First-principles data

When KSn4P3O12 in F-43c is calculated with r²SCAN+rVV10, the net spin moment is 0.00 μB/atom.
When AuSr in Cmcm is calculated with r2SCAN, the width of the transparency window above the lowest plasmon is 0.00 eV, the energy width of the hyperbolic regime is 0.00 eV, the metric chroma (C*) is 17, the L* colour parameter is 72, the a* (+ red, − green) is 10 and the colour coordinate b* is 13.
When GeSb2O5 in Cmc2_1 is calculated with r2SCAN, the density is 5.73 g/cm³, the energy above the convex hull of competing phases is 56 meV atom⁻¹ and the E_coh per atom is 4.40 eV atom⁻¹.
We ran PBEsol on SrHgSbH in P-3m1 and found that its net spin moment is 0.00 μB/atom.
When SrAs in P6_3/mmc is calculated with r²SCAN+rVV10, the density is 4.49 g/cm³, the energy above the convex hull of competing phases is 54 meV atom⁻¹, the E_coh per atom is 3.75 eV atom⁻¹ and the total density of states (TDOS) at EF is 0.18 per eV per atom.
When InAlSe3 in Cmc21 is calculated with a fit to the RPA's screening (on r²SCAN's bands), the screening wavenumber is 1.19 Å⁻¹.
When Pt2LuB in P6_222 is calculated with r2SCAN, the net spin moment is 0.00 μB/atom.
We ran r²SCAN+D4 on Li2BiO2(OH) in Pm and found that its V/N is 11.6 A^3/atom.
We ran r2SCAN on IrPd6Pt9P2 in Cm and found that its V/N is 14.9 A^3/atom.
We ran r2SCAN on GaInMg2 in Fm-3m and found that its net spin moment is 0.00 μB/atom.
We ran r2SCAN on Sr7W4O19 in C2 and found that its r2SCAN-calculated ε_inf is 4.24.
When Ba3Zn2As2O2 in R-3m is calculated with G0W0 with spin-orbit coupling, the calculated band gap is 1.05 eV.
We ran r2SCAN on Au3MgSc in I4mm and found that its r2SCAN resistivity of a square wire of width 8 nm at 300 K is 20.1 μΩ-cm.
When KLaGe4 in P-3m1 is calculated with PBEsol, the minimum eigenvalue of the electron-phonon resistivity tensor ρe-ph at 300 K is 43.95 μΩ-cm, the ratio of the resistivity along the least conductive direction to that along the most conductive is 4.35, the ρph(77 K) from Ziman's resistivity formula is 9.98 μΩ-cm, the temperature coefficient of the phonon-limited resistivity at 300 K is 0.36 % per K, the τ_Drude(300 K) is 35.2 fs and the Drude plasma frequency ωp from PBEsol is 1.53 eV.
We ran r2SCAN on FeLi4Sb2 in P4/nmm (remark: or more) and found that its heaviest principal electron mass is 50 m_e.
We ran r2SCAN on AlGa in Cmcm and found that its net spin moment is 0.00 μB/atom.
When PtYAs in P6_3/mmc is calculated with r²SCAN+rVV10, the net spin moment is 0.00 μB/atom.
When AgPO3 in P2_1/c is calculated with r²SCAN, of the electrons alone, at long wavelengths, the index of refraction is 1.779 and the n_max − n_min is 0.015.
When Sr3CoC3N3 in P6_3/m (temperature: 300) is calculated with r2SCAN, the r2SCAN Boltzmann-transport lattice thermal conductivity κl along the best-conducting direction at 300 K is 2.89 W m-1 K-1, the r2SCAN BTE phonon thermal conductivity κph in the direction of poorest heat conduction at 300 K is 1.78 W m-1 K-1, the lattice thermal conductivity anisotropy ratio κ_max/κ_min at 300 K (BTE, r2SCAN) is 1.63, the r2SCAN-BTE orientationally averaged lattice thermal conductivity at 300 K in the isotopically pure limit is 2.16 W m-1 K-1, the relative coherence contribution to the lattice thermal conductivity at 300 K (r2SCAN) is 13 % and the four-phonon contribution to the total scattering rate of heat-carrying phonons at 300 K (BTE, r2SCAN) is 31 %.
When ZnMgF4 in P2_1/c (temperature: 300) is calculated with r2SCAN, the r2SCAN Boltzmann-transport lattice thermal conductivity κl along the best-conducting direction at 300 K is 9.46 W m-1 K-1, the r2SCAN-BTE orientationally averaged lattice thermal conductivity at 300 K in the isotopically pure limit is 8.06 W m-1 K-1, the r2SCAN average phonon linewidth-to-frequency ratio at 300 K is 2.2 %, the four-phonon contribution to the total scattering rate of heat-carrying phonons at 300 K (BTE, r2SCAN) is 8 % and the MFP below which phonons contribute 50% of κ_lat at 300 K (r²SCAN, BTE) is 18.7 nm.
When Nb2SrBa3O9 in P6_3/mmc is calculated with HSE06, the calculated band gap is 4.96 eV.
We ran r2SCAN on AlCuMg in P-62m and found that its net spin moment is 0.00 μB/atom.
We ran HSE06 on Na2AuP in Cmcm and found that its E_f is -0.51 eV atom⁻¹.
When PdTeBr in P4_2/mmc is calculated with r²SCAN+rVV10, the E_f is -0.44 eV atom⁻¹.